Simulation summary

Task: estimate the DFT (PBEsol) result for PuRu2 (Fd-3m).
Answer: lowest ω_opt(Γ) (< 0 if imaginary) 46.84 cm⁻¹

Task: estimate the DFT (PBEsol) result for In2GaAlSb4 (P3m1).
Answer: average volume per atom 31.8 A^3/atom

Q: What does DFT (r2SCAN) give for K2CaPbBr6 (Fm-3m)?
A: The strong-absorption onset (α = 10 μm⁻¹) is 4.473 eV, the 589 nm reflectivity is 9.183 %, the index of refraction at 589 nm is 1.870, the k at 589 nm is 0.000, the index of refraction at 193 nm is 1.795 and the k at 193 nm is 1.419.

Task: estimate the MACE-MPA-0 (machine-learned potential) result for Ba2CuO2Cl2 (#139).
Answer: formation energy -2.16 eV per atom

Task: estimate the rev-vdW-DF2 result for antimony selenide bromide (#156) (25% unlike-species pairs, P3m1 ordering).
Answer: formation energy -0.40 eV per atom

Task: estimate the GFN1-xTB (tight binding) result for B4As3N (#215).
Answer: compression modulus 184 GPa

Q: What does DFT (r2SCAN) give for Y2ZnSnO6 (C2/m) (at 2.5 GPa)?
A: The median optical transition energy is 9.072 eV.

Task: estimate the TM result for TaNbB3 (#38) (ε_[010] = +0.5%, uniaxial).
Answer: computed Eg 0.00 eV

Q: What does SCAN+rVV10 give for Sc3Ga2N5 (I-4m2) (-3.6% biaxial strain in the (001) plane)?
A: The hole conductivity effective mass (directional harmonic mean) is 0.890 m₀.

Q: What does DFT (r2SCAN) give for AuAg (#141) (initial structure Fddd)?
A: The compression modulus is 128 GPa.

Task: estimate the DFT (r2SCAN) result for CaGe2S3 (P-3m1).
Answer: average volume per atom 21.1 A^3/atom

Q: What does LAK give for Ru3Pd3Al5Sn (#35) (lattice parameters set to Ru3Pd3Al5Ga values)?
A: The electronic DOS in a window of about ±0.4 eV centered on the Fermi energy is 0.200 states/eV per atom.